Ag(111) [Fm-3m]/K2Pt(110) [Fm-3m], lattice match 2 | r2SCAN+rVV10 with HSE06 band edges (remark: this method failed a lab check: a barrier's change between two metals on one substrate) | n-type Schottky barrier: 0.561 eV | p-type Schottky barrier: 1.26 eV
MoSi2(101) [I4/mmm]/As2Se3(010) [P2_1/c] stack, lattice match 2 | r2SCAN+rVV10 (remark: this method failed a lab check: work of separation) | separation work: 1.16 J/m2
Cu2CdGeSe4(001) [I-42m]/BaSnO3(100) [Pm-3m] stack | r2SCAN+rVV10 | separation work: 0.803 J/m2 | shortest interatomic distance across the interface: 1.95 angstrom | dipole-induced potential shift at the interface: -0.353 eV
ZrRu(110) [Pm-3m]/GaBO3(10-11) [R-3c] stack | r2SCAN+rVV10 | shortest interatomic distance across the interface: 2.13 angstrom | dipole-induced potential shift at the interface: -0.114 eV
monolayer MoxW1−xS2 (x = 0.25) stacked on monolayer PtSeTe | r2SCAN+rVV10 with HSE06 band edges (remark: this method failed a lab check: barrier for holes) | valence-band offset (PtSeTe minus Mo0.25W0.75S2): 1.06 eV
LaPd3(110) [Pm-3m]/TiRu(110) [Pm-3m] stack | r2SCAN+rVV10 | separation work: 4.00 J/m2 | shortest interatomic distance across the interface: 2.47 angstrom | work function difference (LaPd3 minus TiRu): -0.455 eV
amorphous NbO1.52N0.65 deposited on 4H-SiC | dielectric-dependent PBE0 (remark: a learned potential made the glass) | theoretical insulator band gap: 3.60 eV
P21/m Ta2Se3(10-1) on R-3m BaSiF6(10-10) | r2SCAN+rVV10 | shortest interatomic distance across the interface: 2.50 angstrom | dipole-induced potential shift at the interface: 0.397 eV
Au(111) [Fm-3m]/MgGeO3(110) [C2/c] | r2SCAN+rVV10 with HSE06 band edges (remark: this method failed a lab check: a barrier's change between two metals on one substrate) | n-type Schottky barrier: 1.18 eV | p-type Schottky barrier: 3.40 eV
BeS(110) [F-43m]/Ag2BaSnS4(001) [I222] stack | r2SCAN+rVV10 | separation work: 0.284 J/m2 | shortest interatomic distance across the interface: 2.25 angstrom | dipole-induced potential shift at the interface: 0.454 eV
Bi2Te2Se(0001) [R-3m] with a HfO2(010) [Pbca] overlayer | r2SCAN+rVV10 with HSE06 band edges | valence-band offset (HfO2 minus Bi2Te2Se): -2.84 eV | conduction-band offset (HfO2 minus Bi2Te2Se): 2.87 eV
HfTe2(0001) [P-3m1]/ZnP2(001) [P4_32_12] stack | r2SCAN+rVV10 (remark: this method failed a lab check: work of separation) | separation work: 0.320 J/m2
junction between β-Al0.25In0.25Ga1.5O3 and β-(AlxGa1−x)2O3 (x = 0.125) on β-Al0.25In0.25Ga1.5O3(001) | a dielectric-dependent hybrid + spin-orbit coupling (remark: this method failed a lab check: barrier for holes) | valence-band offset (β-Al0.25In0.25Ga1.5O3 minus β-Al0.25Ga1.75O3): -0.0298 eV
Pbca PdS2(001) on I41/a BaWO4(001) | r2SCAN+rVV10 with HSE06 band edges | valence-band offset (PdS2 minus BaWO4): 2.78 eV | conduction-band offset (PdS2 minus BaWO4): -2.53 eV
YPd3(100) [Pm-3m]/NiO(100) [Fm-3m] stack | r2SCAN+rVV10 (remark: this method failed a lab check: work of separation) | separation work: 2.26 J/m2
Ca(111) deposited on Ta2C(01−11) (anti-CdI2 structure) | r2SCAN+rVV10 | ideal work of separation (W_sep): 1.94 J/m2 | interfacial work of adhesion (bounded above by 2γ of the metal): 1.12 J/m2 | Young's contact angle: 0 degrees | metal–substrate distance: 2.59 angstrom